Calculated properties

Q: What does r2SCAN give for the V3Se4(11-20) surface (P63/m)?
A: The E_vac − E_VBM is 5.34 eV.

Q: What does r2SCAN give for the Na2BeSiO4(1 0 0) surface (I-4)?
A: The E_vac − E_VBM is 5.09 eV.

Q: What does r2SCAN give for the (001) surface of RbLi(NO3)2 (P212121)?
A: The E_vac − E_VBM is 6.20 eV.

Q: What does r2SCAN give for the (110) surface of MgAl6As4Te4 (F-43m)?
A: The E_vac − E_VBM is 4.93 eV.